Crystal & Case & Functional & Remark & Adsorption energy, with more negative values meaning stronger binding [eV] \\
\hline
MoCp(CO)2(NO) adsorbed on Mo(321) precovered with 10.8 NH per nm² & cell cross-section 1.67 nm^2 & rev-vdW-DF2 & this method missed its lab check on clean surfaces; the surface itself rearranges; an adsorbed state may be short-lived; it may split as it lands & -1.66 \\